DFT results

| formula | space group | method | result |
|---|---|---|---|
| Y₃P₂S | Immm, #71 | r2SCAN meta-GGA | Vzz(P) -0.32 ×10²¹ V/m²; EFG asymmetry (P) 0.99; Vzz(S) 0.69 ×10²¹ V/m²; EFG asymmetry (S) 0.87; S quadrupolar coupling constant CQ (absolute value) 1.15 MHz; highest ν_NQR(S) 0.646 MHz |
| HfNi₆Al₆ | Immm, #71 | r2SCAN meta-GGA | Vzz(Hf) -8.76 ×10²¹ V/m²; EFG asymmetry (Hf) 0.08; Hf quadrupolar coupling constant CQ (absolute value) 714 MHz; highest ν_NQR(Hf) 153 MHz |
| Mg2SbN | R-3m | r2SCAN meta-GGA | Vzz(Mg) 1.79 ×10²¹ V/m²; EFG asymmetry (Mg) 0.00; Mg quadrupolar coupling constant CQ (absolute value) 8.61 MHz; highest ν_NQR(Mg) 2.58 MHz; Vzz(Sb) -52.9 ×10²¹ V/m²; EFG asymmetry (Sb) 0.00 |
| TlLaSiSe₄ | P2₁/m, #11 | r²SCAN+rVV10 | Vzz(Si) -0.95 ×10²¹ V/m²; EFG asymmetry (Si) 0.45 |
| Li₄NiPdO₆ | C2, #5 | r²SCAN+U | Vzz(Ni) 0.48 ×10²¹ V/m²; EFG asymmetry (Ni) 0.96; Ni quadrupolar coupling constant CQ (absolute value) 1.89 MHz; highest ν_NQR(Ni) 1.08 MHz |
| Ca₂YVO₆ | P2₁/c, #14 | r2SCAN meta-GGA | Vzz(Ca) -2.46 ×10²¹ V/m²; EFG asymmetry (Ca) 0.49; Ca quadrupolar coupling constant CQ (absolute value) 2.43 MHz; highest ν_NQR(Ca) 0.508 MHz; Vzz(Y) 2.36 ×10²¹ V/m²; EFG asymmetry (Y) 0.85 |
| V₆Mo₃Cr | P2₁/m, #11 | r2SCAN meta-GGA | Vzz(Cr) 0.35 ×10²¹ V/m²; EFG asymmetry (Cr) 0.06; Cr quadrupolar coupling constant CQ (absolute value) 1.27 MHz; highest ν_NQR(Cr) 0.635 MHz |
| RbTlNiBr₆ | P312, #149 | r²SCAN+U+rVV10 | Vzz(Rb) -2.88 ×10²¹ V/m²; EFG asymmetry (Rb) 0.00; Rb quadrupolar coupling constant CQ (absolute value) 9.28 MHz; highest ν_NQR(Rb) 4.64 MHz; Vzz(Tl) 2.33 ×10²¹ V/m²; EFG asymmetry (Tl) 0.00 |
| K₂PbSnTe₄ | I-42m, #121 | r²SCAN+rVV10 | Vzz(K) -1.16 ×10²¹ V/m²; EFG asymmetry (K) 0.62; K quadrupolar coupling constant CQ (absolute value) 1.69 MHz; highest ν_NQR(K) 0.900 MHz; Vzz(Pb) -11.0 ×10²¹ V/m²; EFG asymmetry (Pb) 0.00 |
| CuGa₃P₂Se₂ | P-4m2, #115 | r2SCAN meta-GGA | Vzz(Se) -20.2 ×10²¹ V/m²; EFG asymmetry (Se) 0.57 |
| VPd₅Al | P4/mmm, #123 | r2SCAN meta-GGA | Vzz(V) -0.83 ×10²¹ V/m²; EFG asymmetry (V) 0.00; V quadrupolar coupling constant CQ (absolute value) 1.05 MHz; highest ν_NQR(V) 0.225 MHz; Vzz(Al) -0.54 ×10²¹ V/m²; EFG asymmetry (Al) 0.00 |
| LaAuSnTe₃ | Cmcm, #63 | r²SCAN+rVV10 | Vzz(La) -5.30 ×10²¹ V/m²; EFG asymmetry (La) 0.27; La quadrupolar coupling constant CQ (absolute value) 26.4 MHz; highest ν_NQR(La) 5.61 MHz; Vzz(Sn) 4.78 ×10²¹ V/m²; EFG asymmetry (Sn) 0.75 |
| KCu4AsS4 | P21 | r2SCAN meta-GGA | Vzz(K) -1.34 ×10²¹ V/m²; EFG asymmetry (K) 0.99; K quadrupolar coupling constant CQ (absolute value) 1.96 MHz; highest ν_NQR(K) 1.13 MHz; Vzz(As) -17.2 ×10²¹ V/m²; EFG asymmetry (As) 0.21 |
| Ba₆RhAg₃ | P2₁/c, #14 | r2SCAN meta-GGA | Vzz(Rh) -1.02 ×10²¹ V/m²; EFG asymmetry (Rh) 0.70 |
| Co2RuZnN | P4/mmm | r2SCAN meta-GGA | Vzz(Co) -2.38 ×10²¹ V/m²; EFG asymmetry (Co) 0.03; Co quadrupolar coupling constant CQ (absolute value) 24.2 MHz; highest ν_NQR(Co) 5.19 MHz; Vzz(Ru) 1.80 ×10²¹ V/m²; EFG asymmetry (Ru) 0.00 |
| PdSBrCl | P-1, #2 | r²SCAN+rVV10 | Vzz(S) 20.5 ×10²¹ V/m²; EFG asymmetry (S) 0.20; S quadrupolar coupling constant CQ (absolute value) 34.4 MHz; highest ν_NQR(S) 17.3 MHz; Vzz(Br) 83.0 ×10²¹ V/m²; EFG asymmetry (Br) 0.02 |